First-principles data

* 1H-MoTe₂ monolayer, free-standing, with one top-side Te point vacancy and one Ti atom: HSE06+rVV10 on r²SCAN+rVV10 geometries (remark: not checked against measurements; from below, a trap on the path costs more to leave; leaving the opening costs more) crossing barrier from the upper face to the lower face, with the landed adatom as initial state 2.81 eV
* one O atom on free-standing monolayer h-BN with a four-atom hole (one N and its three neighbours) whose 6 rim atoms are replaced by O: HSE06-D3(BJ) on r²SCAN+rVV10 geometries (remark: r2SCAN+rVV10 missed the one such barrier measured; the top is that of leaving the landing site, not of the opening itself; assumes that the spin changes freely; changing places with one of the sheet's atoms may be far easier; partly strain, at r2SCAN+rVV10's lattice constant) energy barrier for passing through the sheet from the landing site 1.70 eV
* lone Sr atom on a substrate-free pristine 1T-HfS₂ single layer: rev-vdW-DF2 on r²SCAN+rVV10 geometries (remark: not checked against measurements; may not be converged; assumes that the spin changes freely) energy barrier for passing through the monolayer from the landing site 5.64 eV
* one V atom on a free-standing octahedral (1T) PtS₂ monolayer missing one S atom from its upper face: r²SCAN+rVV10 (remark: not checked against measurements; a trap on the path costs more to leave; from below, a trap on the path costs more to leave) crossing barrier from the upper face to the lower face, with the landed adatom as initial state 1.51 eV, penetration barrier from below, relative to the landing site 1.14 eV
* one Se atom on free-standing monolayer h-BN with a 21.8° tilt boundary of pentagons and heptagons, with N-N bonds, the relaxed defect's two sides differ, and one is called the upper: RPBE-D3(0) on r²SCAN+rVV10 geometries (remark: r2SCAN+rVV10 missed the one such barrier measured; bonds of the sheet break open; the atom probably desorbs more easily than it passes; partly strain, at r2SCAN+rVV10's lattice constant) above-to-below crossing barrier from the landing site 3.67 eV, barrier to pass through the sheet from where it lands, from below 3.67 eV
* one Ca atom on free-standing monolayer 1H-MoTe2 with two Te vacancies, one in each face and as close as they can be: RPBE on r²SCAN+rVV10 geometries (remark: not checked against measurements; assumes that the spin changes freely; leaving the opening costs more) energy barrier for passing through the monolayer from the landing site 1.19 eV
* one C atom on free-standing monolayer 1H-WS₂ with two S vacancies, one in each face and as close as they can be: HSE06-D3(BJ) on r²SCAN+rVV10 geometries (remark: r2SCAN+rVV10 missed the one such barrier measured; bonds of the sheet break open; only between two bound sites, not for getting free; leaving the opening costs more; partly strain, at r2SCAN+rVV10's lattice constant) energy barrier for passing through the sheet from the landing site 0.49 eV
* isolated Hf atom on substrate-free 1T-TiS₂ single layer with a cross-layer S vacancy pair on nearest-neighbour top and bottom sites: r²SCAN+rVV10 (remark: not checked against measurements; the empty opening is metastable; a trap on the path costs more to leave) energy barrier for passing through the monolayer from the landing site 0.36 eV